DFT results

At the r2SCAN level, NiPt₅Al₂ in Pbam, no. 55 shows a Fermi-level DOS projected onto Ni 3d orbitals (per eV per Ni atom) of 0.84, a Fermi-level DOS projected onto Pt 5d orbitals (per eV per Pt atom) of 0.39 and a Fermi-level DOS projected onto Al 3p orbitals (per eV per Al atom) of 0.10.

At the r2SCAN level, Ba₂Ag₅In₅ in Amm2, no. 38 shows a Fermi-level DOS projected onto Ba 5d orbitals (per eV per Ba atom) of 0.64, a Fermi-level DOS projected onto Ag 4d orbitals (per eV per Ag atom) of 0.048, a Fermi-level DOS projected onto In 5s orbitals (per eV per In atom) of 0.080 and a Fermi-level DOS projected onto In 5p orbitals (per eV per In atom) of 0.41.